First-principles data

Q: What does SevenNet-0 (machine-learned potential) give for F1 O3 P1 Sr1 (#14)?
A: The V/N is 14.3 Å³ per atom.

Q: What does r2SCAN give for phosphorus on the nitrogen site in Li8 N2 Te1 (#109) (1/8 substitution)?
A: The cell length a is 7.304 Å, the cell parameter along the c axis is 10.34 Å, the avg. dopant–NN distance (9 neighbors) is 2.411 Å and the relative change in mean atomic volume is 5.411 %.

Task: estimate the optB88-vdW result for Ge2 Ir2 La1(100) surface (#129) (6.4 Å thick layer).
Answer: work function Φ 4.09 eV

Q: What does r2SCAN give for Ag2 Au1 Mg3 (#164)?
A: The cell length a is 4.646 Å and the cell parameter along the c axis is 11.41 Å.

Q: What does PBEsol give for the (010) surface of Ag7Zn2Ga2 (Imm2) (17.6 Å film)?
A: The work function Φ is 4.36 eV.

Task: estimate the r²SCAN-L result for Ca1 In1 Pd1 Pt1(110) surface (#216) (7.1 Å thick layer).
Answer: average DOS within approximately ±0.2 eV of the Fermi level 0.420 states/eV per atom

Q: What does r2SCAN give for calcium on the silver site in Ag2 Cd1 S2 Se2 Si1 (#5) (1/8 substitution)?
A: The cell length a is 13.05 Å, the lattice parameter b is 5.775 Å, the cell parameter along the c axis is 5.745 Å, the avg. dopant–NN distance (4 neighbors) is 2.765 Å and the relative change in mean atomic volume is 2.664 %.

Task: estimate the PBEsol result for As1 Rh1 Ti1(10-10) surface (#189) (5.6 Å thick layer).
Answer: average DOS within approximately ±0.2 eV of the Fermi level 1.202 states/eV per atom

Task: estimate the r²SCAN+SOC result for As1 Sc2(001) surface (#129) (14.8 Å thick layer) (remark: doubtful: it includes the strain energy of another functional's geometry).
Answer: surface energy per unit area 1.13 J m-2

Task: estimate the HSE06 result for the (10-10) surface of Nb4W3Mo2 (P-3m1) (3.9 Å film).
Answer: average DOS within approximately ±0.2 eV of the Fermi level 0.714 states/eV per atom

Q: What does PBEsol give for zirconium on the tantalum site in Ge2 Ta1 Ti1 V2 (#99) (1/4 substitution)?
A: The ΔE_sub is -0.81 eV.

Q: What does MACE-MPA-0 (machine-learned potential) give for Nb1 O3 Sr1(11-20) surface (#167) (8.5 Å thick layer)?
A: The surface energy per unit area is 1.02 J m-2.